Q: What does LDA give for hafnium-doped rocksalt Al0.67Sc0.33N, dopant site fraction 6.25%, compensating cation-vacancy site fraction 2.08% (fully relaxed, single Al28Sc16Hf3N48 SQS) (remark: not checked against measurements)?
A: The cell parameter a is 4.217 Å.

Q: What does HSE06 on r2SCAN geometries give for an O atom (bonded to 2 In, 1 Ga and 1 Zn; 3.94 Å from the defect) at an O vacancy holding one H (charge +1; as H on metal; the missing O was bonded to 2 Ga and 1 Zn; nearest metals Ga at 1.8 Å, Ga at 2.0 Å, Zn at 2.7 Å, Zn at 2.9 Å and Zn at 3.2 Å) in amorphous InGaZnO4 (cooled at 3 K/ps) (remark: such values missed their lab check; a learned potential made the glass; the sign means little, as η is near 1)?
A: The ¹⁷O quadrupole coupling constant (C_Q) is 2.57 MHz.

Q: What does PBEsol on r2SCAN geometries give for an extra Mg atom in amorphous TiSi (relaxed from the largest voids, mean over sites) (remark: not checked against measurements; a learned potential made the glass)?
A: The solution energy relative to bulk Mg is 1.15 eV.

Task: estimate the HSE06 on r2SCAN geometries result for an In atom (with a share of the trapped electrons; neighbours O at 2.10, 2.15, 2.25 and 2.30 Å; nearest metal In at 2.84 Å; 1.83 Å from the defect) at an O vacancy (charge 0; the missing O was bonded to 4 In; nearest metals In at 1.7 Å, In at 1.8 Å, In at 2.5 Å, Zn at 2.9 Å and In at 2.9 Å) in amorphous In-Zn oxide (In:Zn = 1:2) (remark: such values missed their lab check, which had only other elements; a learned potential made the glass; includes a lasting rearrangement of the glass).
Answer: nuclear quadrupole interaction constant C_Q(¹¹⁵In) 310 MHz and EFG asymmetry parameter η 0.20

Task: estimate the rev-vdW-DF2 on r2SCAN+rVV10 geometries result for single Sc adatom on a free-standing pristine 1H-WS2 monolayer (remark: the same calculation in r2SCAN+rVV10 missed its lab check).
Answer: E_ads at the most favorable site, referenced to the isolated atom, positive for binding 1.81 eV and transition-state energy relative to the isolated atom, for passage through the sheet 2.18 eV

Q: What does LC-ωPBE-D3(BJ)/SMD//B3LYP-D4 give for the process HF + GaCl2(AsH2)(H2O) → AsH3 + GaFCl2(H2O) in the aqueous phase (non-ionized species at 1 mol·L⁻¹ in pure water, solvent not modeled explicitly) (remark: checked against only a few measurements; the continuum hydrates HF too weakly)?
A: The free-energy change ΔG from reactants to products at 25 °C is -33.2 kJ mol⁻¹.

Q: What does harmonic transition-state theory on optB88-vdW//rev-vdW-DF2 give for CHCH(O)CHCHC(a) → CCHCHCHO(a) + CH(a) on the tungsten (110) surface (remark: the same calculation in rev-vdW-DF2 missed its lab check on barriers)?
A: The log10 k_fwd (s⁻¹) at 200 °C is 9.6, the log10 k_fwd (s⁻¹) at 300 °C is 10.3, the log10 k_fwd (s⁻¹) at 400 °C is 10.7 and the log10 of the backward rate constant in site⁻¹ s⁻¹ at 300 °C and unit coverages is 0.1.

Q: What does PBEsol ΔSCF on r2SCAN+rVV10 geometries give for a Cl atom (bonded to Hf, and to 2 Hf of the surface) of intact adsorbed HfCl4 on clean monoclinic HfO2(-111) surface (surface coverage 0.76 nm⁻²) (remark: its lab check passed, but had no case like this; partly dissociated, with a bond stretched by over 18%)?
A: The Cl 2p3/2 BE (vs. E_vac of the adsorbate-free surface, one-point calibration to experiment) is 203.84 eV.

Task: estimate the ωB97M-V//r2SCAN+rVV10 with a CCSD(T) cluster correction result for the reaction GeH4(g) + Cl* → H* + GeH3Cl(g) (exchange with a surface group; the two bonds swap partners) at a surface Si atom on Si(001)-(2×1)-Cl surface, one C atom located just below the surface reaction site (surface supercell of 2.36 nm²) (remark: not checked against measurements).
Answer: barrier height referenced to the adsorbed state 1.71 eV, ETS relative to separated reactants 1.55 eV, Eb,rev referenced to the adsorbed products 1.59 eV and ΔE‡_overall, largest rise from any state to a subsequent one, desorption step included 1.71 eV

Q: What does r2SCAN+rVV10 on rescaled rev-vdW-DF2 geometries give for one Cl atom filling a monovacancy 4.6 Å beneath the Pt(111) surface (remark: the same calculation in rev-vdW-DF2 missed its lab check on pure metals)?
A: The Cl-for-Pt substitutional energy with μ(Cl) = E(HCl, gas) − ½E(H2, gas) and μ(Pt) = E(solid Pt) per atom is 3.48 eV.

Q: What does r2SCAN+rVV10 give for S_i within the layer of freestanding monolayer WS2 (2H phase) under a biaxial compressive strain of 2% (remark: the same atoms are lower as another defect; not checked against measurements)?
A: The neutral-defect formation energy with μ_S from α-S is 8.05 eV, the neutral defect formation energy (W-rich) is 9.30 eV and the neutral defect formation energy (S-rich) is 8.05 eV.

Q: What does r²SCAN give for w-Al0.67Sc0.33N with 18.8% Si and 6.25% compensating vacancies on the cation sublattice (fully relaxed, single Al20Sc16Si9N48 SQS) (remark: not checked against measurements)?
A: The cell parameter a is 3.265 Å and the unit-cell parameter c is 4.898 Å.

Task: estimate the PBE0-D3(BJ)//ωB97X-D3(BJ) result for the gas-phase ion-pair formation e⁻ + n-C5H12 → CH3CHCH2CH2CH3⁺ + H⁻ + e⁻ (parent molecule: pentane) (remark: not checked against measurements).
Answer: thermochemical threshold at 0 K 10.45 eV

Q: What does LAK + Boltzmann transport with a constant mean free path give for TiP-type HfP (after r2SCAN structural relaxation) (remark: the same calculation in r2SCAN missed its lab check)?
A: The ordinary RH (B ∥ a, B → 0, 295 K) is -13.9 ×10⁻¹⁰ m³/C, the low-field ordinary RH (295 K, H ∥ c) is -5.30 ×10⁻¹⁰ m³/C and the direction-averaged ordinary low-field Hall coefficient RH at 295 K (negative for electrons) is -11.0 ×10⁻¹⁰ m³/C.

Task: estimate the CCSD(T)//PBE0-D3(BJ) result for the gas-phase reaction TiCp2F2 → TiCp2F + F.
Answer: enthalpy of bond dissociation at 298 K 464.2 kJ mol⁻¹

Q: What does ωB97X-D3(BJ) give for gaseous Al(MeCp)Me⁻ (singlet, rearranged, anion of: methyl(methylcyclopentadienyl)aluminium)?
A: The Al-C distance (min.) is 2.062 Å.

Q: What does HSE06 give for a Si dangling bond (backed by two Si and one Ge, a centre of the Pb family) near the interface of SiO2 on Si0.75Ge0.25(001) strained to Si (0.9 Å into the Si0.75Ge0.25 from interface 1, total charge +1, reaction: Si-H + H in a bond of the channel → bare Si + H2) (remark: one path at one site in one model; this method missed its lab check)?
A: The transition state energy (ETS) with respect to the isolated neutral DB, gaseous H2 and a hole at the Si0.75Ge0.25 valence band edge is 0.87 eV and the EFS relative to isolated DB⁰ + H2(g) + h⁺ at the Si0.75Ge0.25 VBM is 0.26 eV.

Task: estimate the HISS result for one added water molecule (whole or as two hydroxyls) in amorphous In-Ga oxide (In:Ga = 3:1) (at a site beside a void where it rests at charge 0 as two hydroxyls, with O bonded to Ga at 1.85 Å, In at 2.14 Å, and O bonded to In at 2.13 Å, In at 2.63 Å) (remark: a learned potential made the glass; not checked against measurements, and a related check on crystals missed; one site in one model).
Answer: reaction energy for dissociation of the molecule into two hydroxyls -0.11 eV

Task: estimate the RPBE//r2SCAN+rVV10 result for the etch step (*Si)(*SiH)SiF2 + HF(g) → (*Si)SiF3 + *SiH2 (HF breaking the Si-Si chain bond; once the site has reacted with 1 HF) on Si(110) with a monolayer of H (one on each outermost Si atom) (in-plane cell area of 1.25 nm²) (remark: not checked against measurements).
Answer: reactant adsorption energy (negative if bound) -0.10 eV, product energy relative to the separated reactants -0.12 eV and reaction energy at the most favourable site found (product relative to separated reactants) -0.17 eV

Task: estimate the PBEsol result for Y/Nb co-substituted Pca2₁ ZrO2 (Y on 6.25% of cation sites, Nb on 6.25% of cation sites) (0 GPa, Zr28Y2Nb2O64 quasirandom supercell, single configuration, single domain, 1-axis on the long axis, 3-axis on the polarization vector as defined from cubic fluorite) (remark: not checked against measurements).
Answer: piezoelectric modulus d33 -2.6 pm/V, piezoelectric modulus d31 -2.9 pm/V, piezoelectric modulus d32 -3.0 pm/V, piezoelectric modulus d15 -3.3 pm/V, piezoelectric modulus d24 10.6 pm/V and d33,f of a substrate-clamped film along the c axis -4.58 pm/V

Q: What does HSE06 ΔSCF on r2SCAN geometries give for interstitial Pt in β-Si3N4 in P63/m (charge 0, atom: N with 3 Si at 1.76 to 1.77 Å and 1 Pt at 2.37 Å, 2.4 Å from the defect) (remark: such values missed their lab check)?
A: The N 1s XPS chemical shift vs. the equivalent site in the defect-free crystal is 0.38 eV and the ΔEB(N 1s) relative to the perfect-crystal N site average is 0.48 eV.

Task: estimate the PBEsol on r2SCAN geometries result for the model's 12 N atoms bonded to five Ti in the electrode in a stack of metal-insulator-metal stack of monoclinic (010) HfO2 with (001) TiN electrodes (remark: atoms' shifts narrowly missed their lab check; one small model of the interface; the stack has a lower, rebuilt form).
Answer: mean initial-state N 1s binding energy shift relative to the electrode-interior average -0.31 eV, minimum initial-state contribution to the N 1s binding-energy shift, measured from the mean line inside the electrode -0.42 eV and maximum initial-state contribution to the N 1s binding-energy shift, measured from the mean line inside the electrode -0.17 eV

Task: estimate the r2SCAN+rVV10 result for a surface Mg atom (bonded to 5 O, and to N of the adsorbate; level with the adsorbate-free surface's top heavy atom) beside intact adsorbed aniline on clean MgO(100) surface (surface coverage 0.71 nm⁻²).
Answer: smallest bonded Mg–O distance 2.11 Å, length of the longest magnesium–oxygen bond 2.15 Å and Mg(surface)-N(adsorbate) bond distance 2.34 Å

Q: What does transition-state theory on optB88-vdW//r2SCAN+rVV10 give for HfCl4 adsorbed on a full inhibitor layer of butyltrihydroxysilane (bound by Si(nBu)(OH)3 + H* → SiC4H11O2* + H2O; 2.8 per nm²) on non-crystalline SiO2 with 4.1 surface OH groups per square nanometer (supercell area of 1.45 nm²) (remark: not checked against measurements; one patch of a glass that a learned potential made; the slab has a lower form; with estimated vibrations)?
A: The activation energy of non-dissociative desorption at 250 °C (Arrhenius) is 1.63 eV, the log10 of the first-order rate constant for molecular desorption in s⁻¹ at 150 °C is -1.9, the log10 of the first-order rate constant for molecular desorption in s⁻¹ at 250 °C is 1.8 and the log10 of the first-order rate constant for molecular desorption in s⁻¹ at 350 °C is 4.3.